When a neutral H interstitial defect in Ba3Au (No. 63) (24-site supercell) is calculated with PBEsol, the DOS within ~0.4 eV of E_F is 1.135 states/eV per atom.